{"formula": "Pt2Co4TaTi", "sg": "Pmm2", "case": "neutral Co vacancy defect (site 4 of 4), 32-atom supercell", "xc": "DFT (r2SCAN)", "remark": "doubtful", "average displacement of first-nearest-neighbor atoms away from the defect site [Å]": 0.009, "greatest distance moved by any host atom [Å]": 0.084}
{"formula": "Sn3Ca5H", "sg": "Fmmm", "case": "neutral Ca vacancy defect (4-fold site), 36-atom supercell", "xc": "DFT (r2SCAN)", "average displacement of first-nearest-neighbor atoms away from the defect site [Å]": -0.045, "greatest distance moved by any host atom [Å]": 0.195}